hydrogenated amorphous silicon carbide (SiC:H) with 42% H (modelled as Si40C44H60), reaction Si-CH3 + HCl → Si-Cl + CH4 of one molecule with one Si-CH3 bond, at one 1.89 Å bond picked as typical, with the attacked Si bonded to 3 C and 1 Si, and the leaving C to 3 H and 1 Si at angles of 107°, 107° and 119° to the bond / PBE0-D3(BJ) on r²SCAN+rVV10 geometries (remark: the glass is a bond-switching model) / computed E_LUMO − E_HOMO at Γ for the starting cell without the molecule 4.67 eV / computed supercell band gap at Γ with the unreacted molecule nearby 4.67 eV / computed cell bandgap at the Γ point after the reaction 4.53 eV
AlRu in Pm-3m, No. 221, Fe_Al at the (110) APB, with a shift of 1/2[1-11], after sliding sideways from the ideal structure / RPBE on r²SCAN geometries (remark: not checked against measurements) / E_seg at the site nearest the fault plane, negative for binding 0.010 eV
one H2O molecule on free-standing graphene with a divacancy whose 4 rim atoms are replaced by O, in its physisorption well / r²SCAN+rVV10 / center-of-mass distance from the midplane of the sheet 2.40 Å / COM-to-defect-center distance projected onto the sheet plane 0.19 Å / angle between the line from the molecule's O to the mean of its H and the normal that points away from the sheet 131 degrees / Bader charge of the molecule 0.00 e / minimum distance between H of the molecule and O of the sheet 2.26 Å / shortest distance from the molecule's O to the sheet's O 3.00 Å
one W atom in Nb(110) (substitutional site, top surface layer) / BEEF-vdW on rescaled rev-vdW-DF2 geometries (remark: the same calculation in rev-vdW-DF2 missed its lab check on pure metals) / energy to replace one niobium atom with tungsten using the elemental solids as reservoirs 0.44 eV / E_segr from a like site at 4.6 Å depth to this site (negative if exothermic) 0.54 eV
Zr-doped InGaZnO4 (R3m, 6.25% of Ga sites, 7.7×10²⁰ cm⁻³), crystal with Ga and Zn in separate layers, periodic array of neutral dopants, at the undoped r2SCAN lattice, no spin-orbit coupling / LAK on r²SCAN geometries (remark: the same calculation in HSE06 missed its lab check) / computed change in Eg on adding as many electrons to the undoped host in jellium 0.010 eV / blue shift of the absorption edge of the undoped host at the same electron concentration in jellium 0.990 eV / optical mass of the pristine host at the same free-electron density with compensating jellium 0.393 m_e / bare plasma energy of the jellium-doped host at the same electron density 1.64 eV
the reaction N(CH3)2* + O* → CH3NCH2* + OH* on Mo(110) / rev-vdW-DF2 (remark: not checked against measurements) / reaction energy at infinite separation of the adsorbed species 0.32 eV
anti-rutile NTi2, r2SCAN structure / LAK / ρ₀λ product along a (constant mean free path approximation) 20.6 ×10⁻¹⁶ Ω m² / c-axis ρ₀λ figure of merit in the constant-mean-free-path approximation 7.32 ×10⁻¹⁶ Ω m² / ρλ product (constant mean free path, from the direction-averaged conductivity) 12.8 ×10⁻¹⁶ Ω m²
dissociation of adsorbed SiCl2I into adsorbed SiCl2 and adsorbed I on the Ru/Si-terminated (110) surface of CsCl-type RuSi / harmonic transition-state theory on rev-vdW-DF2 (remark: this method missed its lab check on barriers; the saddle has no imaginary mode on a rigid slab) / log₁₀ of the forward rate constant kf (s⁻¹) at 200 °C 10.6 / log₁₀ of the forward rate constant kf (s⁻¹) at 300 °C 11.0 / log₁₀ of the forward rate constant kf (s⁻¹) at 400 °C 11.3 / log10 of the site-normalized backward rate constant in s⁻¹ at unit coverages, 300 °C 9.0